Calculated properties

Calculations on C4 Hf1 Ta3 in I4/mmm, tetragonal with LDA yield a density of states within about 0.4 eV of the Fermi level of 0.293 states/eV per atom. With SG4, we obtain for Ti2InN MAX phase a density of states within about 0.4 eV of the Fermi level of 0.517 states/eV per atom. Calculations on Ge substituting for C in LaPt2B2C in I4/mmm (1 in 5) with PBEsol yield a density of states within about 0.4 eV of the Fermi level of 0.378 states/eV per atom. With HISS, we obtain for a neutral tungsten-on-sulfur antisite (WS) (site 5 of 6) in S3 Ta1 Te1 W1 in P1, triclinic (supercell of 24 atoms) a density of states within about 0.4 eV of the Fermi level of 0.228 states/eV per atom. With HSE06, we obtain for platinum-site gold (AuPt) in La1 Mg2 Pt2 in I4/mmm, tetragonal (1/10 substitution) a density of states within about 0.4 eV of the Fermi level of 0.402 states/eV per atom. Calculations on germanium-site arsenic (AsGe) in Ge1 Y1 Zr1 in I4/mmm, tetragonal (1/10 substitution) with HSE06 yield a density of states within about 0.4 eV of the Fermi level of 0.839 states/eV per atom. Calculations on TaTi9Rh6 in Cmmm (close pair) with r2SCAN+SOC yield a density of states within about 0.4 eV of the Fermi level of 0.823 states/eV per atom. With rVV10, we obtain for a neutral Te vacancy (site 1 of 3) in Mo2Re2S5Te3 in Pm (48-atom cell) (remark: doubtful: the cells may differ in a second way, such as a distortion that only some of them made, so their differences needn't come from the stated change) a density of states within about 0.4 eV of the Fermi level of 0.437 states/eV per atom. With GAM, we obtain for rhodium-site ruthenium (RuRh) in In2 La1 Rh1 in Cmcm, orthorhombic (1/8 substitution) a density of states within about 0.4 eV of the Fermi level of 0.504 states/eV per atom. Calculations on a neutral nitrogen-site vacancy (VN) (next to 4 Cr, 1 Mo and 1 Ta) in Cr1 Mo2 N2 Ta1 in P4mm, tetragonal (supercell of 24 atoms) with r2SCAN+rVV10 (remark: doubtful) yield a density of states within about 0.4 eV of the Fermi level of 0.410 states/eV per atom, a spin polarisation near the Fermi level of 30.09 %, a net spin moment of the cell of 8.349 μB and a largest spin moment on one atom of 2.448 μB. With vdW-DF2, we obtain for Pt1 Si4 Ti3 in Pm, monoclinic a density of states within about 0.4 eV of the Fermi level of 0.618 states/eV per atom. With HSE06+D3(BJ), we obtain for tantalum-site palladium (PdTa) (site 2 of 2) in 4Hb-tantalum diselenide (1/12 substitution) a density of states within about 0.4 eV of the Fermi level of 0.464 states/eV per atom. Calculations on manganese-site lead (PbMn) in Heusler MnFe2Si (1/8 substitution) with r2SCAN (remark: doubtful) yield a density of states within about 0.4 eV of the Fermi level of 0.548 states/eV per atom, a spin polarisation near the Fermi level of 51.67 %, a net spin moment of the cell of 20.93 μB and a largest spin moment on one atom of 3.054 μB. Calculations on niobium-site tantalum (TaNb) in Ir3 Nb1 Y2 in P63/mmc, hexagonal (1/6 substitution) with TM yield a density of states within about 0.4 eV of the Fermi level of 0.677 states/eV per atom. With r2SCAN, we obtain for a neutral rhodium-on-germanium antisite (RhGe) (3-fold site) in Ca3 Ge4 Pt2 Rh2 in Immm, orthorhombic (supercell of 33 atoms) a density of states within about 0.4 eV of the Fermi level of 0.398 states/eV per atom. Calculations on gallium-site cadmium (CdGa) in Ga2 La1 Pd5 Y1 in P4/mmm, tetragonal (1/8 substitution) with SG4 yield a density of states within about 0.4 eV of the Fermi level of 0.509 states/eV per atom. With PBEsol, we obtain for As1 O1 Sc2 in R-3m, rhombohedral a density of states within about 0.4 eV of the Fermi level of 0.398 states/eV per atom. With HISS, we obtain for vanadium-site calcium (Ca_V) in A15 V3Pd in Pm-3n, cubic (with 8.33% calcium) a density of states within about 0.4 eV of the Fermi level of 0.549 states/eV per atom. With r2SCAN, we obtain for a neutral Pd-on-Ge antisite (next to 4 Pd and 5 Pt) in PdPt3Ge2 in Pmc21 (24-atom cell) a density of states within about 0.4 eV of the Fermi level of 0.408 states/eV per atom. Calculations on P3 S1 Se4 Y8 in R-3m, rhombohedral with SCAN yield a density of states within about 0.4 eV of the Fermi level of 0.332 states/eV per atom. With PBEsol, we obtain for Fe13 Ge3 in Pm-3m, cubic a density of states within about 0.4 eV of the Fermi level of 0.974 states/eV per atom, a spin polarisation near the Fermi level of -1.07 % and a largest spin moment on one atom of 2.478 μB. Calculations on Mg substituting for Ta in TaB2 in P-3m1 (1 in 18) with HSE06 yield a density of states within about 0.4 eV of the Fermi level of 0.258 states/eV per atom. Calculations on a neutral palladium-on-gold antisite (PdAu) (site 1 of 2) in Au4 Ir3 La8 Pd1 in R-3m, rhombohedral (supercell of 32 atoms) with PBEsol yield a density of states within about 0.4 eV of the Fermi level of 0.541 states/eV per atom. Calculations on Mg2 Pd3 Sn2 in R3m, rhombohedral with r2SCAN yield a density of states within about 0.4 eV of the Fermi level of 0.363 states/eV per atom. With OFR2, we obtain for nitrogen-site carbon (CN) (site 3 of 4) in Hf6 N7 Zr1 in C2/m, monoclinic (1/21 substitution) a density of states within about 0.4 eV of the Fermi level of 0.300 states/eV per atom. Calculations on Al1 Lu3 Ru2 in P4/mmm, tetragonal with r2SCAN yield a density of states within about 0.4 eV of the Fermi level of 0.488 states/eV per atom. Calculations on B1 Se4 Y5 in I4/m, tetragonal with PBEsol yield a density of states within about 0.4 eV of the Fermi level of 0.328 states/eV per atom. With r2SCAN+rVV10, we obtain for Co3 Nb4 in P6/mmm, hexagonal a density of states within about 0.4 eV of the Fermi level of 0.999 states/eV per atom. Calculations on rhodium-site lead (PbRh) in Ca2 Rh1 in Fm-3m, cubic (1/16 substitution) with OFR2 yield a density of states within about 0.4 eV of the Fermi level of 0.544 states/eV per atom. With PBEsol, we obtain for a neutral O vacancy (site 1 of 3) in Zn2V3O8 in C2/m (26-atom cell) a density of states within about 0.4 eV of the Fermi level of 0.443 states/eV per atom, a spin polarisation near the Fermi level of 47.96 %, a net spin moment of the cell of 1.998 μB and a largest spin moment on one atom of 0.911 μB. Calculations on a Bi-on-Al substitution in NiAs-type aluminium arsenide in P63/mmc, #194 (doped with 12.5% bismuth) with SCAN yield a density of states within about 0.4 eV of the Fermi level of 0.198 states/eV per atom. Calculations on scandium-site yttrium (YSc) (10-fold site) in Pd1 Sc2 Zn5 in P21/m, monoclinic (1/8 substitution) with HSE06 yield a density of states within about 0.4 eV of the Fermi level of 0.363 states/eV per atom.